With binary-encounter-Bethe (BEB) theory on Hartree-Fock orbitals with an ωB97M-V threshold, we obtain for gaseous As(vinyl) (name: vinylarsenic) (remark: not checked against measurements) a total EI cross section (10 eV) of 0.324 Å², a total EI cross section (12 eV) of 0.981 Å², a total EI cross section (15 eV) of 2.28 Å², a total EI cross section (20 eV) of 4.23 Å², a total EI cross section (30 eV) of 6.85 Å² and a total EI cross section (50 eV) of 8.66 Å².
With binary-encounter-Bethe (BEB) theory on Hartree-Fock orbitals with an ωB97M-V threshold, we obtain for gaseous BHBr (name: bromohydridoboron) (remark: not checked against measurements) a total EI cross section (10 eV) of 0.187 Å², a total EI cross section (12 eV) of 0.433 Å², a total EI cross section (15 eV) of 1.35 Å², a total EI cross section (20 eV) of 2.96 Å², a total EI cross section (30 eV) of 4.96 Å² and a total EI cross section (50 eV) of 6.30 Å².